Computed values

1. amorphous As2Se3, reaction As-Se + HF → As-F + H-Se of one molecule with one As-Se bond, at one 2.41 Å bond picked for a low transition state, with the attacked As bonded to 3 Se, and the leaving Se to 2 As at an angle of 89° to the bond: transition-state theory on r²SCAN+rVV10 (remark: not checked against measurements; a learned potential made the glass; no tunnelling or back reaction) pre-exponential factor including the ZPE term at 25 °C (log10 of the value in s⁻¹) 14.3, base-10 logarithm of the unimolecular rate constant in s⁻¹ for reaction of the pre-reactive complex at 400 °C 5.7, base-10 logarithm of the per-bond reaction rate in s⁻¹ under equilibrium with the gas phase (p = 1 bar, T = 400 °C) 2.2, pre-exponential factor including the ZPE term at 400 °C (log10 of the value in s⁻¹) 13.2, base-10 logarithm of the unimolecular rate constant in s⁻¹ for reaction of the pre-reactive complex at 900 °C 8.5, base-10 logarithm of the per-bond reaction rate in s⁻¹ under equilibrium with the gas phase (p = 1 bar, T = 900 °C) 3.9
2. SiOCN glass (H atomic fraction 11%, model stoichiometry Si40O40N18C10H14), reaction Si-N + HBr → Si-Br + H-N of one molecule with one Si-N bond, at one 1.69 Å bond picked for a low transition state, with the attacked Si bonded to 2 O and 2 N, and the leaving N to 1 H and 2 Si at angles of 117° and 135° to the bond: transition-state theory on r²SCAN+rVV10 (remark: not checked against measurements; the glass is a bond-switching model; the highest of 2 saddles; the attacked bond doesn't fully break; no tunnelling or back reaction) pre-exponential factor including the ZPE term at 900 °C (log10 of the value in s⁻¹) 11.2